{"compound": "amorphous InGaZnO4 with a low mass density of 4.75 g cm⁻³", "system": "Ga atom (bonded to 4 O; 2.95 Å from the defect) at an O vacancy holding two H (charge 0; as two H on metals; the missing O was bonded to 1 In, 1 Ga and 1 Zn; nearest metals Ga at 2.0 Å, Zn at 2.2 Å, In at 2.2 Å, Ga at 3.0 Å and Zn at 3.7 Å)", "method": "r2SCAN meta-GGA", "remark": "not checked against measurements; a learned potential made the glass; with the core hole its sign may differ", "initial-state Ga 1s core-level binding energy shift relative to the Ga average in the defect-free film [eV]": 0.23, "initial-state contribution to the Ga 1s binding energy shift, referenced to the same atom with no defect present [eV]": 0.07}